Calculations on the (0001) FeAlO3 surface [R-3] (slab: large) with the study of adsorption in HSE06 (starting from r2SCAN's structures) yield an E_ads of OH (HSE06) of 1.33 eV.